Calculated properties

crystal & symmetry & system & theory & remark & result \\
\hline
Mo(CH3)Cl4 adsorbed on the Mo (111) facet & - & - & rev-vdW-DF2 & some starts fell apart, so it may be short-lived & adsorbate net charge from Bader charge analysis -1.59 e; adsorption-induced work function change at a coverage of one adsorbate per 1.2 nm² 0.32 eV; highest adsorbate normal-mode frequency (harmonic approximation) 3054 cm^-1 \\
Hf2PdH2 & I4/mmm & r2SCAN structure & HSE06 & - & v_F (Fermi-surface average) 5.10 ×10⁵ m/s \\
amorphous oxide of In and Ga in the atomic ratio 3:1 & - & Ga atom (bonded to 4 O; 3.02 Å from the defect) at interstitial H (charge -1; as H on metal; nearest metals In at 1.9 Å, In at 2.0 Å, Ga at 3.0 Å, In at 3.1 Å and In at 3.4 Å) & HSE06 on r2SCAN geometries & such values missed their lab check; a learned potential made the glass; usually not the lowest form at this charge; includes a lasting rearrangement of the glass & C_Q (e²qQ/h) of ⁷¹Ga -15.3 MHz \\
BuSH adsorbed on bare TiN(100) & - & coverage 0.86 per nm², intact & r2SCAN+rVV10 & this method missed its lab check & binding energy to the surface (negative if bound) -1.06 eV \\
magnesium-doped Hf0.5Zr0.5O2 in the polar Pca2_1 phase, Mg on 3.12% of cation sites with compensating V_O on 1.56% of O sites & - & biaxially strained (-1%) (111) film, one Zr16Hf15MgO63 special quasi-random supercell, monodomain state, direction 1 the long axis and direction 3 the polar axis, with P measured from fluorite & r2SCAN+rVV10 & - & clamped-ion term e33^(0) 0.60 C/m²; internal-relaxation part of the piezoelectric stress coefficient e33 -2.14 C/m²; C33 (clamped-ion) 443 GPa \\
polar orthorhombic HfO2 (space group 29) with a cation-site Ti fraction of 12.5% & - & unstressed, one Hf28Ti4O64 SQS, uniform polarization inversion, polar → tetragonal → reversed polar & r2SCAN+rVV10 & the tetragonal structure is distorted & mean anion travel with respect to the cation sublattice 0.566 angstrom; effective charge per anion over the polarization reversal path -1.96 e \\
intermediate in the aqueous cleavage of the Si-C bond of Si(OH)3-CH2SiH3 (a cluster model of SiC or SiCO) by F⁻ & - & 3 further explicit waters, etchant at 1 mol/L, associative path; at this point: adduct & ωB97M-V/SMD//B3LYP-D4 & - & bond order (Wiberg) of the Si–C linkage to the departing fragment 0.72; central Si atomic charge (IAO) 1.82 e; q_IAO(leaving C) -1.12 e; Wiberg index of the Si–F bond just formed 0.44 \\
the gas-phase dissociative ionization e⁻ + TaCl(NH2) → TaCl⁺ + NH2 + 2 e⁻ & - & - & r2SCAN-D4//ωB97X-D3(BJ) & not checked against measurements; a ground state's spin is unsure & thermochemical threshold at 0 K 11.96 eV \\